- Cs1 Ga1 H3 (P1̄, #2): r2SCAN E_f -0.3 eV per atom
- Ca2 Mg1 Pt4 Si3 (P4̄m2, #115): r2SCAN E_f -1.0 eV per atom
- Hf2 Te1 (C2/m, #12): r2SCAN E_f -0.6 eV per atom
- F6 Rb2 Zr1 (Cmcm, #63): r2SCAN E_f -3.7 eV per atom
- Fr2 Sc1 Te3 (Cmcm, #63): r2SCAN+rVV10 E_f -1.3 eV per atom
- As1 Ba1 Ga1 (Cm, #8): r2SCAN+rVV10 E_f -0.9 eV per atom
- Cu1 Ge2 Nd2 O8 (Cm, #8): r2SCAN E_f -2.5 eV per atom
- Hf2 Te6 V1 (C2/m, #12): r2SCAN+rVV10 E_f -0.8 eV per atom